DFT results

tetragonal Cs1 P3 Zn4 [P4/mmm] by r²SCAN + SOC => VB split-off energy 0.052 eV, valence-band spin splitting Δv 0.00 meV, linear-in-k valence-band spin-splitting parameter 0.00 eV Å, energy separation of the spin-split conduction bands 0.00 meV, spin-splitting strength α in the conduction band 0.00 eV Å
cubic scandium(III) oxide by r²SCAN + SOC => VB split-off energy 0.025 eV, valence-band spin splitting Δv 0.00 meV, linear-in-k valence-band spin-splitting parameter 0.00 eV Å, energy separation of the spin-split conduction bands 0.00 meV, spin-splitting strength α in the conduction band 0.00 eV Å
Cs2BaOsO6 [Fm-3m] by r²SCAN + SOC => VB split-off energy 0.018 eV, valence-band spin splitting Δv 0.00 meV, linear-in-k valence-band spin-splitting parameter 0.00 eV Å, energy separation of the spin-split conduction bands 0.00 meV, spin-splitting strength α in the conduction band 0.00 eV Å
tetragonal Cu2 Hg1 Se4 Si1 [I-42m] by r²SCAN + SOC => VB split-off energy 0.11 eV, valence-band spin splitting Δv 2 meV, linear-in-k valence-band spin-splitting parameter 0.18 eV Å, energy separation of the spin-split conduction bands 0.00 meV, spin-splitting strength α in the conduction band 0.22 eV Å
tetragonal As2 O1 Sr4 [I4/mmm] by r²SCAN + SOC => VB split-off energy 0.24 eV, valence-band spin splitting Δv 0.00 meV, linear-in-k valence-band spin-splitting parameter 0.00 eV Å, energy separation of the spin-split conduction bands 0.00 meV, spin-splitting strength α in the conduction band 0.00 eV Å
In3AlP4 [P-43m] by r²SCAN + SOC => VB split-off energy 0.095 eV, valence-band spin splitting Δv 0.00 meV, energy separation of the spin-split conduction bands 0.00 meV
chalcopyrite cadmium silicon arsenide by r²SCAN + SOC => VB split-off energy 0.29 eV, valence-band spin splitting Δv 10 meV, linear-in-k valence-band spin-splitting parameter 0.34 eV Å, energy separation of the spin-split conduction bands 0.00 meV
cubic MgSiF6 (magnesium silicofluoride) [Fm-3m] by r²SCAN + SOC => VB split-off energy 0.034 eV, valence-band spin splitting Δv 0.00 meV, linear-in-k valence-band spin-splitting parameter 0.00 eV Å, energy separation of the spin-split conduction bands 0.00 meV, spin-splitting strength α in the conduction band 0.00 eV Å
Rb2LiYCl6 [Fm-3m] by r²SCAN + SOC => VB split-off energy 0.065 eV, valence-band spin splitting Δv 0.00 meV, linear-in-k valence-band spin-splitting parameter 0.00 eV Å, conduction-band spin-orbit splitting ΔSO 0.052 eV, energy separation of the spin-split conduction bands 0.00 meV
triclinic Br3 Cu1 I1 In1 [P1] by r²SCAN + SOC => VB split-off energy 0.10 eV, valence-band spin splitting Δv 5 meV, linear-in-k valence-band spin-splitting parameter 0.10 eV Å, energy separation of the spin-split conduction bands 6 meV, spin-splitting strength α in the conduction band 0.25 eV Å
cubic Ca6 F1 Ge2 N1 [Fm-3m] by r²SCAN + SOC => VB split-off energy 0.14 eV, valence-band spin splitting Δv 0.00 meV, linear-in-k valence-band spin-splitting parameter 0.00 eV Å, energy separation of the spin-split conduction bands 0.00 meV, spin-splitting strength α in the conduction band 0.00 eV Å
chalcopyrite lithium gallium telluride by r²SCAN + SOC => VB split-off energy 0.86 eV, valence-band spin splitting Δv 7 meV, linear-in-k valence-band spin-splitting parameter 0.24 eV Å, energy separation of the spin-split conduction bands 3 meV
orthorhombic S4 Y2 Zn1 [Pnma] by r²SCAN + SOC => VB split-off energy 0.094 eV, valence-band spin splitting Δv 0.00 meV, linear-in-k valence-band spin-splitting parameter 0.00 eV Å, energy separation of the spin-split conduction bands 0.00 meV, spin-splitting strength α in the conduction band 0.00 eV Å
MgZrPd2Sb2 [I-42d] by r²SCAN + SOC => VB split-off energy 0.17 eV, valence-band spin splitting Δv 0.00 meV, linear-in-k valence-band spin-splitting parameter 0.14 eV Å, energy separation of the spin-split conduction bands 3 meV
tetragonal As4 Be1 Cd1 Si2 [I-4] by r²SCAN + SOC => VB split-off energy 0.29 eV, valence-band spin splitting Δv 0.00 meV, energy separation of the spin-split conduction bands 0.00 meV
rock-salt NaF [Fm-3m] by r²SCAN + SOC => VB split-off energy 0.062 eV, valence-band spin splitting Δv 0.00 meV, linear-in-k valence-band spin-splitting parameter 0.00 eV Å, energy separation of the spin-split conduction bands 0.00 meV, spin-splitting strength α in the conduction band 0.00 eV Å